Computed values

The reaction MoOCl3* + H2 → MoHOCl2* + HCl on amorphous SiO2 with 4.1 OH/nm², functionalized by O-H* + MoOCl4 → O-MoOCl3* + HCl (in-plane cell area 1.45 nm²) was studied in r2SCAN+rVV10 (remark: one patch of a glass that a learned potential made; the slab has a lower form), where its product-state length of the newly formed Mo–H bond equals 1.69 angstrom.

The reaction Mo(NtBu)2(NMe2)* + H2 → MoH(NtBu)2* + HNMe2 on amorphous Al2O3 at a coverage of 7.2 OH/nm² after conversion of one O-H* site to O-Mo(NᵗBu)₂(NMe₂)* by Mo(NᵗBu)₂(NMe₂)₂ with release of HNMe₂ (in-plane cell area 2.22 nm²) was studied in r2SCAN+rVV10 (remark: one patch of a glass that a learned potential made; the precursor's own reaction is doubtful; the slab has a lower form), where its product-state length of the newly formed Mo–H bond equals 1.73 angstrom.